DFT results

At the r2SCAN meta-GGA level, BaZn2Ge2 in Fmmm (remark: doubtful) shows an orientationally averaged unscreened plasma frequency of 3.312 eV.
At the r2SCAN meta-GGA level, Zr2AuZn in I4/mmm (remark: doubtful) shows an orientationally averaged unscreened plasma frequency of 5.960 eV and a bare in-plane plasma frequency ω_p,ab of 6.360 eV.
According to DFT (PBEsol), Y2RuTe in R-3m has an orientationally averaged unscreened plasma frequency of 1.558 eV, a bare in-plane plasma frequency ω_p,ab of 1.431 eV, a c-axis Drude plasma frequency of 1.784 eV, a direction-averaged ρλ of 61.92 10⁻¹⁶ Ω m², an in-plane ρλ product of 58.35 10⁻¹⁶ Ω m² and a ρ_0λ along c of 70.56 10⁻¹⁶ Ω m².
According to r2SCAN meta-GGA, Ag3Sn in Pmm2 has an orientationally averaged unscreened plasma frequency of 7.258 eV and a direction-averaged ρλ of 11.41 10⁻¹⁶ Ω m².
At the DFT (PBEsol) level, TiRu3C in Pm-3m shows an orientationally averaged unscreened plasma frequency of 4.090 eV, a direction-averaged ρλ of 16.34 10⁻¹⁶ Ω m², a Poisson's ratio from the Hill-averaged bulk and shear moduli of 0.239, a polycrystalline longitudinal sound velocity of 7.532 km s⁻¹, a transverse sound velocity v_t of the polycrystalline aggregate of 4.413 km s⁻¹ and a Debye characteristic temperature from elastic data of 626.0 K.
At the r2SCAN meta-GGA level, Zr2V3Al in R-3m (remark: doubtful) shows an orientationally averaged unscreened plasma frequency of 3.888 eV, a c-axis Drude plasma frequency of 3.784 eV and a ρ_0λ along c of 9.120 10⁻¹⁶ Ω m².
At the r2SCAN meta-GGA level, Ti2GeC in R-3m shows an orientationally averaged unscreened plasma frequency of 4.527 eV, a bare in-plane plasma frequency ω_p,ab of 4.869 eV, a c-axis Drude plasma frequency of 3.750 eV, a direction-averaged ρλ of 11.82 10⁻¹⁶ Ω m², an in-plane ρλ product of 10.65 10⁻¹⁶ Ω m² and a ρ_0λ along c of 15.16 10⁻¹⁶ Ω m².
According to r2SCAN meta-GGA, LaScTe in P4/nmm has an orientationally averaged unscreened plasma frequency of 2.869 eV, a bare in-plane plasma frequency ω_p,ab of 3.098 eV, a c-axis Drude plasma frequency of 2.347 eV, a direction-averaged ρλ of 22.61 10⁻¹⁶ Ω m², an in-plane ρλ product of 20.06 10⁻¹⁶ Ω m² and a ρ_0λ along c of 30.30 10⁻¹⁶ Ω m².
According to DFT (PBEsol), ZrSnTe in P4/nmm has an orientationally averaged unscreened plasma frequency of 2.346 eV, a bare in-plane plasma frequency ω_p,ab of 2.804 eV, a c-axis Drude plasma frequency of 0.888 eV, a direction-averaged ρλ of 45.74 10⁻¹⁶ Ω m², an in-plane ρλ product of 32.97 10⁻¹⁶ Ω m² and a ρ_0λ along c of 202.8 10⁻¹⁶ Ω m².
At the DFT (PBEsol) level, LuNi4Ga in F-43m shows an orientationally averaged unscreened plasma frequency of 3.561 eV, a direction-averaged ρλ of 11.04 10⁻¹⁶ Ω m², a Poisson's ratio from the Hill-averaged bulk and shear moduli of 0.352, a polycrystalline longitudinal sound velocity of 4.811 km s⁻¹, a transverse sound velocity v_t of the polycrystalline aggregate of 2.299 km s⁻¹ and a Debye characteristic temperature from elastic data of 328.1 K.
According to DFT (PBEsol), GeSi2C2Sn in P3m1 (remark: doubtful) has an orientationally averaged unscreened plasma frequency of 3.362 eV, a bare in-plane plasma frequency ω_p,ab of 3.737 eV and a c-axis Drude plasma frequency of 2.443 eV.
At the DFT (PBEsol) level, MoZn3 in P4/mmm (on the lattice of TaZn3) (remark: doubtful) shows an orientationally averaged unscreened plasma frequency of 5.131 eV and a c-axis Drude plasma frequency of 5.131 eV.
According to DFT (PBEsol), HfNi4Au in F-43m has an orientationally averaged unscreened plasma frequency of 3.533 eV, a direction-averaged ρλ of 12.69 10⁻¹⁶ Ω m², a Poisson's ratio from the Hill-averaged bulk and shear moduli of 0.298, a polycrystalline longitudinal sound velocity of 5.125 km s⁻¹, a transverse sound velocity v_t of the polycrystalline aggregate of 2.748 km s⁻¹ and a Debye characteristic temperature from elastic data of 392.0 K.
At the DFT (PBEsol) level, NiAg2Zn3 in P4/mmm (remark: doubtful) shows an orientationally averaged unscreened plasma frequency of 7.656 eV and a bare in-plane plasma frequency ω_p,ab of 7.748 eV.
At the r2SCAN meta-GGA level, Sc4O in Pm-3m shows an orientationally averaged unscreened plasma frequency of 3.752 eV and a direction-averaged ρλ of 8.754 10⁻¹⁶ Ω m².
At the DFT (PBEsol) level, ZrV4W in F-43m shows an orientationally averaged unscreened plasma frequency of 2.937 eV, a direction-averaged ρλ of 10.09 10⁻¹⁶ Ω m², a Poisson's ratio from the Hill-averaged bulk and shear moduli of 0.430, a polycrystalline longitudinal sound velocity of 5.152 km s⁻¹, a transverse sound velocity v_t of the polycrystalline aggregate of 1.806 km s⁻¹ and a Debye characteristic temperature from elastic data of 248.7 K.
According to DFT (PBEsol), BaIn2 in Fd-3m has an orientationally averaged unscreened plasma frequency of 4.983 eV, a direction-averaged ρλ of 13.74 10⁻¹⁶ Ω m², a Poisson's ratio from the Hill-averaged bulk and shear moduli of 0.231, a polycrystalline longitudinal sound velocity of 3.253 km s⁻¹, a transverse sound velocity v_t of the polycrystalline aggregate of 1.923 km s⁻¹ and a Debye characteristic temperature from elastic data of 204.7 K.
At the DFT (PBEsol) level, LaIr2In2 in I4/mmm shows an orientationally averaged unscreened plasma frequency of 4.206 eV, a bare in-plane plasma frequency ω_p,ab of 3.415 eV, a c-axis Drude plasma frequency of 5.454 eV, a direction-averaged ρλ of 15.47 10⁻¹⁶ Ω m², an in-plane ρλ product of 22.73 10⁻¹⁶ Ω m² and a ρ_0λ along c of 9.441 10⁻¹⁶ Ω m².
At the DFT (PBEsol) level, VWCN in P3m1 (uniaxial strain ε = +0.8% along [11-20]) (remark: doubtful: the differences between the cells may be largely numerical noise or rounding) shows an orientationally averaged unscreened plasma frequency of 2.126 eV and a direction-averaged ρλ of 32.77 10⁻¹⁶ Ω m².
According to DFT (PBEsol), NiCuIn4 in I422 has an orientationally averaged unscreened plasma frequency of 7.199 eV, a bare in-plane plasma frequency ω_p,ab of 7.342 eV, a c-axis Drude plasma frequency of 6.905 eV, a direction-averaged ρλ of 9.203 10⁻¹⁶ Ω m², an in-plane ρλ product of 9.254 10⁻¹⁶ Ω m² and a ρ_0λ along c of 9.102 10⁻¹⁶ Ω m².
At the r2SCAN meta-GGA level, LaAg5 in F-43m (remark: doubtful) shows an orientationally averaged unscreened plasma frequency of 2.717 eV.
At the DFT (PBEsol) level, Cu2In in R3m shows an orientationally averaged unscreened plasma frequency of 7.869 eV, a bare in-plane plasma frequency ω_p,ab of 7.677 eV, a c-axis Drude plasma frequency of 8.239 eV, a direction-averaged ρλ of 8.832 10⁻¹⁶ Ω m², an in-plane ρλ product of 8.943 10⁻¹⁶ Ω m² and a ρ_0λ along c of 8.617 10⁻¹⁶ Ω m².
At the r2SCAN meta-GGA level, Ta2WRu in Fm-3m shows an orientationally averaged unscreened plasma frequency of 3.829 eV and a direction-averaged ρλ of 23.27 10⁻¹⁶ Ω m².
At the r2SCAN meta-GGA level, Zr2VAlN2 in Imm2 shows an orientationally averaged unscreened plasma frequency of 3.171 eV and a direction-averaged ρλ of 14.79 10⁻¹⁶ Ω m².